Calculated properties

## SiO2, (010) film, about 9 Å thick, with Se for the outermost O
DFT (PBE) results
mean distance to the nearest neighbour: 1.643 Å
height between the outermost atoms: 9.014 Å
distance from a replaced site to the nearest atom of the rest of the film: 2.127 Å

## MnP-type IrSi (100), 8.3 Å film
DFT (PBEsol) results
mean distance to the nearest neighbour: 2.382 Å
distance between the film's outermost nuclei: 7.253 Å
shortest distance between two atoms: 2.355 Å

## NbW2 (100) [I4/mmm], 8.0 Å film
DFT (PBE) results
mean distance to the nearest neighbour: 2.669 Å
distance between the film's outermost nuclei: 6.550 Å
shortest distance between two atoms: 2.552 Å

## ordered Hf0.5Zr0.5O2 (010) [Pmmn], 7.1 Å film
r2SCAN meta-GGA results
mean distance to the nearest neighbour: 2.012 Å
distance between the film's outermost nuclei: 5.662 Å
shortest distance between two atoms: 1.981 Å

## LaRhSi3 (100) [I4mm], 4.2 Å film
DFT (PBEsol) results
mean distance to the nearest neighbour: 2.530 Å
distance between the film's outermost nuclei: 2.350 Å
shortest distance between two atoms: 2.367 Å

## Ti3Nb (100) [I4/mmm], 8.0 Å film
DFT (PBE) results
mean distance to the nearest neighbour: 2.729 Å
distance between the film's outermost nuclei: 5.779 Å
shortest distance between two atoms: 2.686 Å

## WSSe [P-3m1], sheet, 3 layers
PBE+D3(BJ) results
mean distance to the nearest neighbour: 2.453 Å
height between the outermost atoms: 15.76 Å
mean spacing of the layers: 6.246 Å

## TiFe, (110) film, about 8 Å thick, with Co for the outermost Fe
DFT (PBEsol) results
mean distance to the nearest neighbour: 2.454 Å
height between the outermost atoms: 6.305 Å
distance from a replaced site to the nearest atom of the rest of the film: 2.376 Å